Calculated properties

Crystal & Space group & System & Functional & Remark & Result \\
\hline
Si$_4$S$_7$O & No. 1 & - & HSE06 & without LO-TO splitting & top zone-centre optical mode 1011 cm-1 \\
BaMgSbF & No. 129 & - & LDA & - & V/N 24.3 Å^3/atom \\
LuCu$_4$In & No. 216 & - & r2SCAN & without LO-TO splitting & top zone-centre optical mode 282 cm-1 \\
ordered Hf$_{0.5}$Ti$_{0.5}$SeTe & No. 6 & on the lattice of HfZrSe2Te2 & BEEF-vdW & - & electronic DOS in a window of about ±0.2 eV centered on the Fermi energy 0.382 states/eV per atom \\
Au2Pd2SnSb & I4mm & - & SOGGA11 & - & V/N 19.4 Å^3/atom \\
Ga$_5$N$_2$AsSb$_2$ & No. 160 & - & r2SCAN & - & electronic DOS in a window of about ±0.2 eV centered on the Fermi energy 0.140 states/eV per atom; C$_{11}$ 79.73 GPa; C$_{12}$ 81.56 GPa; C$_{13}$ 45.78 GPa; C$_{33}$ 162.4 GPa; C$_{44}$ 31.30 GPa \\
LaAuSn & No. 186 & +2% biaxial strain in the (0001) plane, other dimensions held & r2SCAN & - & energy relative to the unstrained structure 12.97 meV per atom; mean biaxial stress (tension positive) 3.699 GPa \\
Cd$_4$Cu & No. 139 & - & HSE06 & - & V/N 19.7 Å^3/atom \\